formula; space group; system; theory; remark; result
low-cristobalite SiO₂(101) carrying 4.9 single (Q³) SiOH groups per 100 Å²; -; "reaction O-BCl2* + H2 → O-BHCl* + HCl (co-reactant's ligand exchange; following O-H* + BCl3 → O-BCl2* + HCl; the grafted B is bonded to one O of the surface), 1.63 nm² cell"; rev-vdW-DF2//r2SCAN+rVV10; not checked against measurements; "ΔE_ads of the pre-reaction complex (negative when bound) -0.08 eV; ΔE_rxn (separated reactants → separated products) 0.68 eV; E(adsorbed products before desorption) − E(separated reactants) 0.28 eV; desorption energy of the gaseous byproduct 0.39 eV"
wurtzite AlN; #186; tantalum substituting for aluminum, charge +1, spin 1/2, about Cs symmetry; hybrid DFT (HSE06); -; "net unpaired spin on all aluminum atoms combined 0.11 electrons; net unpaired spin on all nitrogen atoms combined 0.21 electrons; net unpaired spin on all tantalum atoms combined 0.68 electrons"
In-Ga-Zn oxide (amorphous, 3:2:1 metal atomic ratio); -; "O atom (bonded to 2 Ga and 1 Zn; 3.85 Å from the defect) at an O vacancy with one H 2.9 Å away (charge -1; as H on metal; the missing O was bonded to 1 In, 1 Ga and 2 Zn; the metals nearest to the vacant site are Ga at 1.7 Å, In at 1.9 Å, Zn at 2.2 Å, Zn at 2.3 Å and In at 3.6 Å)"; DFT (r2SCAN); "not checked against measurements; a learned potential made the glass; it may ionize in a larger cell; metals trap two of the electrons, and in HSE06 such forms are almost never as stable as charge +1; without the cell's charged background, about 0.2 eV higher per unit of positive charge; with the core hole its sign may differ"; "initial-state O 1s core-level binding energy shift relative to the O average in the defect-free film 0.23 eV; defect-induced initial-state shift in the O 1s binding energy of the same atom -0.10 eV"
Cl-covered Rh(100) at a coverage of 20.9 Cl atoms/nm², starting from the clean surface; -; 1.15 nm² cell; r2SCAN+rVV10; "a rebuilt layer, which a real surface needn't reach; its electronic state is in doubt; r2SCAN+rVV10's magnetism here may be an artefact"; "pre-modification mean Bader charge of surface Rh that becomes bonded to 2 added Cl -0.04 e; q_Rh from Bader analysis, averaged over surface Rh with 2 bonded added Cl, after modification 0.24 e; avg. Rh-Rh back bond length, surface before modification, intact bonds, surface Rh with 2 added Cl 2.641 angstrom; mean Rh–Rh back-bond length after modification, intact back bonds of surface Rh bonded to 2 added Cl 2.630 angstrom"
SiHI₂–H bond-breaking step SiH₂I₂* → SiHI₂* + H* on Si-terminated CoSi₂(111) with 6.3 CH₂CHCH₂ nm⁻² preadsorbed; -; 1.12 nm² cell; harmonic transition-state theory on r2SCAN+rVV10//rev-vdW-DF2; "the same calculation in rev-vdW-DF2 missed its lab check on clean surfaces' barriers; the surface itself rearranges; the layer rearranges into a higher form than its reference, and a lower one may exist; the search may have missed a lower arrangement of the layer; the barrier may be too low, as DFT didn't follow the whole path; may be too fast, as any rise to the separated fragments isn't counted"; "log10 of the forward rate coefficient in s⁻¹ at 200 °C -8.9; log10 of the forward rate coefficient in s⁻¹ at 300 °C -5.1; log10 of the forward rate coefficient in s⁻¹ at 400 °C -2.5; log10(reaction probability per collision from the gas) at 300 °C, site blocking by the layer ignored -18.2"
gaseous PtCl2(cod); -; name: dichloro(1,5-cyclooctadiene)platinum; B2GP-PLYP-D3(BJ)//ωB97X-D3(BJ); not checked against measurements; "vertical ionization energy 8.83 eV; adiabatic ionisation energy 8.83 eV; EA (vertical) 0.39 eV; EA_adiab 1.15 eV; VDE of the anion 1.89 eV"
In-Ga-Zn oxide (amorphous, 2:1:3 metal atomic ratio); -; "In atom (with a share of the trapped electrons; neighbours O at 2.14, 2.16, 2.22 and 2.56 Å; nearest metal Zn at 2.81 Å; 1.44 Å from the defect) at an O vacancy (charge 0; the missing O was bonded to 1 In and 3 Zn; nearest metals In at 1.4 Å, Zn at 1.9 Å, Zn at 2.0 Å, Zn at 2.2 Å and Zn at 3.2 Å)"; HSE06 ΔSCF on r2SCAN geometries; "not checked against measurements; a learned potential made the glass"; EB(In 3d) − ⟨EB(In 3d, defect-free film)⟩ -0.15 eV
H/Ge(100)-(2×1) (1 ML, one H per dimer atom); -; "Si atom (in C4H12NSi; bonded to 2 H and N, and to Ge of the surface) of the adsorbed product of the step Ge-H* + SiH2(NEt2)2 → Ge-SiH2(NEt2)* + HNEt2, coverage 0.78 per nm²"; PBEsol ΔSCF on r2SCAN+rVV10 geometries; "its lab check passed, but had no case like this; the product may have lower forms"; BE(Si 2p3/2) relative to E_vac of the surface prior to adsorption (single-line experimental calibration) 104.91 eV
ordinary Si–O bond near the interface between the SiO₂ film and Si₀.₇₅Ge₀.₂₅(001) strained to match Si; -; 0.8 Å into the amorphous SiO2 from interface 1, total charge 0, reaction: among the atoms of Si-O + HCl, a step that breaks Cl-H and forms Si-Cl and O-H; HISS; "one path at one site in one model; not checked against measurements"; ΔE_rxn 1.30 eV
In-Ga-Zn oxide (amorphous, 4:1:1 metal atomic ratio); -; "In atom (bonded to 5 O; 3.44 Å from the defect) at an O vacancy with one H 3.7 Å away (charge -1; as H on metal; the missing O was bonded to 4 In; the metals nearest to the vacant site are Ga at 1.7 Å, In at 1.7 Å, In at 1.8 Å, In at 3.2 Å and Zn at 3.6 Å)"; LAK on r2SCAN geometries; "such values missed their lab check, which had only other elements; a learned potential made the glass; it may ionize in a larger cell; metals trap two of the electrons, and in HSE06 such forms are almost never as stable as charge +1"; indium-115 quadrupolar coupling C_Q 168 MHz
HfO₂ (polar orthorhombic, Pca2_1) with Ca on 3.12% of cation sites and O-site vacancies of which 1.56% of O sites are compensating and 3.12% uncompensated; -; stress-free, one quasi-random Hf31CaO61 cell; r2SCAN+rVV10; not checked against measurements; "cell parameter a 5.235 angstrom; b-axis length 5.015 angstrom; cell parameter c 5.049 angstrom"
baddeleyite-type HfO₂; -; indium–niobium defect pair (In_Hf–Nb_Hf), charge -1, spin 1/2, about C1 symmetry, nucleus: Hf with 7 O at 2.05 to 2.25 Å, 3.4 Å from the atom with the most spin; PBEsol on HSE06 geometries; "hardly checked against measurements for such a metal; the isotropic part lacks core polarization"; "A_iso(¹⁷⁷Hf) 4.41 MHz; ¹⁷⁷Hf dipolar HFC A_dip (A∥ = A_iso + 2A_dip) 0.68 MHz"
In-Ga-Zn oxide (amorphous, 5:1:6 metal atomic ratio); -; "O atom (neighbours In at 2.16 Å (which has 5 O), In at 2.16 Å (5 O), In at 2.26 Å (5 O), In at 2.27 Å (6 O); 2.71 Å from the defect) at an O vacancy (charge +2; the missing O was bonded to 3 In; nearest metals In at 2.1 Å, In at 2.3 Å, In at 2.4 Å, In at 3.0 Å and In at 3.2 Å), 1 eV broadening, energy scale calibrated to ZnO's measured peak"; LAK with a full core hole on r2SCAN geometries; "such values missed their lab check; a learned potential made the glass"; "onset energy of the oxygen K-edge NEXAFS spectrum at the 0.25 Mb level 531.21 eV; O K-edge XAS intensity-weighted average energy (IWAE, 528–548 eV) 537.95 eV; O K-edge XAS peak position (1st of 2 peaks) 534.5 eV; O K-edge XAS peak position (peak 2 of 2) 537.3 eV"
rearranged form of fluorinated α-Al2O3(1-102), with terminal F and bridging F, after adsorbing 6.6 HF per nm²; -; reaction HF(g) → HF(surface, split or whole), 1.22 nm² cell; r2SCAN+rVV10; "not checked against measurements; a rebuilt layer, which a real surface needn't reach"; "avg. reaction energy, zero to current coverage -1.33 eV; mean differential reaction energy over the coverage step from 4.9 per nm² to this coverage -0.84 eV"
otherwise H-covered Si(001)-2×1; -; reaction SiH2I2(g) → SiH2I* + I* (dissociative adsorption) at neighbouring atoms of two dimers in one row (bare Si and bare Si), 2.36 nm² cell; r2SCAN+rVV10; not checked against measurements; "adsorption energy of the reactant before it reacts (negative values mean binding) -0.51 eV; reaction energy with the separated reactants as the zero of energy, to the product -2.83 eV"
elementary step HCOOH(ad) → CHOH(ad) + O(ad) on acac-modified Ru(0001) (ligand density 2.5 nm⁻²); -; 1.59 nm² cell, acac: acetylacetonate; harmonic transition-state theory on rev-vdW-DF2; this method missed its lab check on clean surfaces' barriers; "log10 of the forward rate coefficient in s⁻¹ at 200 °C 5.3; log10 of the forward rate coefficient in s⁻¹ at 300 °C 6.7; log10 of the forward rate coefficient in s⁻¹ at 400 °C 7.6; common logarithm of the rate constant of the back reaction in s⁻¹ per site, at 300 °C and unit coverages 0.5"
GeH₄ on rutile TiO₂(110) with a chlorinated surface of 2.6 terminal and 2.6 bridging Cl per nm²; -; coverage 0.87 per nm², reacted: split into GeH2 (on Cl and O) and H2 (unbound), 2 Ge-H bonds opened and 1 H-H bond formed; RPBE-D3//r2SCAN+rVV10; "not checked against measurements; depends on the slab's thickness; other products may be lower"; energy of reactive adsorption from the gas phase, negative for exothermic adsorption -0.62 eV
AlAs; #216; in shear on (111) along [-1-12], other stresses relaxed; RPBE; -; "shear stress based on instantaneous area at a shear strain γ of 21% 8.12 GPa; shear stress based on instantaneous area at a shear strain γ of 24.5% 9.27 GPa; shear stress based on instantaneous area at a shear strain γ of 28% 9.97 GPa"
Al(CH₃CH(CH₂)CH₃)2F* → Al(CH₃CH(CH₂)CH₃)2* + F* step on Al-terminated ZrAl₃(110) in the D0₂₃ (tI16) structure; -; -; RPBE//rev-vdW-DF2; -; "intrinsic activation energy of the surface step, from the adsorbed reactant 0.34 eV; transition-state level on the energy profile, with the gas-phase reactant as zero -0.07 eV"
wurtzite GaN; -; lithium–manganese defect pair (Li_Ga–Mn_Ga), charge +1, spin 1/2, about Cs symmetry, nucleus: Mn with 4 N at 1.72 to 1.83 Å, part of the defect and with the most spin; PBEsol on HSE06 geometries; "not checked against measurements; the ground state is unsure; may not be the lowest state of this charge; may be spin-contaminated"; manganese-55 quadrupolar coupling constant 13.1 MHz
Os-substituted 2H-MoSe₂ (P63/mmc, 4.17% of Mo replaced, N_Os = 6.7×10²⁰ cm⁻³); -; bulk layered crystal, periodic array of neutral dopants, at the undoped r2SCAN+rVV10 lattice, site symmetry mm2, no spin-orbit coupling; LAK on r2SCAN+rVV10 geometries; "not checked against measurements; another form is close in energy, and other methods may prefer it"; "dopant-induced shift of the lowest CBM sublevel -0.094 eV; spectral weight (split conduction band edge, lowest level) 49 %; ΔE of the second-lowest split CBM level (doped minus undoped) 0.011 eV; spectral weight of the second-lowest level formed by splitting of the conduction band edge Ec 30 %; doping-induced shift of the third-lowest sublevel of the split conduction band edge 0.072 eV; w3 of the split conduction band minimum 7 %"
zircon-type O₄SiZr; -; nitrogen–phosphorus defect pair (N_O–P_Si), charge +1, spin 1/2, about Cs symmetry, nucleus: P with 3 O at 1.54 Å and 1 N at 1.63 Å, part of the defect, 1.63 Å from the atom with the most spin; r2SCAN on HSE06 geometries; -; N↑ − N↓ in the atom's Voronoi cell 0.009 electrons
CH3CHCH2 adsorbed on Si-terminated IrSi(011) (axes b < a < c) precovered with 5.1 Cl per nm²; -; 1.57 nm² cell; rev-vdW-DF2; this method missed its lab check on clean surfaces; "Ead (negative = bound) -0.56 eV; adsorption energy penalty vs. the clean surface (positive = weaker binding) 0.59 eV"
gas-phase protolysis Mo((CH3)3CN)2Cl2 + N2H4 → Mo((CH3)3CN)2(NH2NH)Cl + HCl; -; -; PW6B95-D3(BJ)//ωB97X-D3(BJ); the same calculation in ωB97M-V missed its lab check on activation energies; relative enthalpy ΔH of the singlet TS in step 2 of 2 at 298 K (separated reactants as zero) 24.0 kJ/mol